YNbO4 in P2/c, -1.2% uniaxial strain along [100]
functional: DFT-r2SCAN
remark: without LO-TO splitting
highest optical phonon frequency at Γ: 810 cm-1
measured: unstrained YNbO4 (M fergusonite (monoclinic), C2/c): highest zone-centre phonon = 832 cm⁻¹ (Raman-active modes only, Raman spectroscopy)

trigonal HfSn2S4Se2 in #164
functional: rVV10
remark: without LO-TO splitting
highest optical phonon frequency at Γ: 313 cm-1

orthorhombic La4O4TeS in #65
functional: DFT-r2SCAN
remark: without LO-TO splitting
highest optical phonon frequency at Γ: 537 cm-1

trigonal Ni2In3 in #164, under uniaxial strain of +1.6% in the [11-20] direction
functional: DFT-r2SCAN
remark: without LO-TO splitting
highest optical phonon frequency at Γ: 211 cm-1

ZnNbPt2 in P4/mmm, on the lattice of MgNbPt2
functional: DFT (LDA)
remark: without LO-TO splitting
highest optical phonon frequency at Γ: 220 cm-1

tetragonal Mg2CdZn2O5 in #119
functional: DFT-r2SCAN
remark: without LO-TO splitting
highest optical phonon frequency at Γ: 634 cm-1

tetragonal CuHf2As3 in #115
functional: PET-OMat-S (machine-learned potential)
remark: without LO-TO splitting
highest optical phonon frequency at Γ: 196 cm-1

TiO2-II in #60, shear strain of +1.8% between the [001] and [100] directions
functional: DFT-PBEsol
remark: without LO-TO splitting
highest optical phonon frequency at Γ: 806 cm-1
measured: unstrained TiO2 (rutile, P42/mnm): highest zone-centre phonon = 826 cm⁻¹ (single crystal, B2g mode)

tetragonal Ta2Si in #140, biaxial ε∥ = +1.5%, (001) plane
functional: DFT-HSE06
remark: without LO-TO splitting
highest optical phonon frequency at Γ: 454 cm-1

tetragonal Cu2InGaS4 in #121
functional: DFT-r2SCAN
remark: without LO-TO splitting
highest optical phonon frequency at Γ: 361 cm-1

trigonal In2GaAlP4 in #156
functional: DFT-HSE06
remark: without LO-TO splitting
highest optical phonon frequency at Γ: 443 cm-1

orthorhombic LaYPdCu in #38
functional: DFT-PBEsol
remark: without LO-TO splitting
highest optical phonon frequency at Γ: 151 cm-1

hexagonal V4ZnC2S in #187
functional: SevenNet-0 (machine-learned potential)
remark: without LO-TO splitting
highest optical phonon frequency at Γ: 520 cm-1

hexagonal CoMoN2 in #194
functional: DFT-HSE06
remark: without LO-TO splitting
highest optical phonon frequency at Γ: 773 cm-1

rhombohedral Ti2SnN in #166
functional: DFT-r2SCAN
remark: without LO-TO splitting
highest optical phonon frequency at Γ: 583 cm-1

α-Pt2Si
functional: DFT (LDA)
remark: without LO-TO splitting
highest optical phonon frequency at Γ: 355 cm-1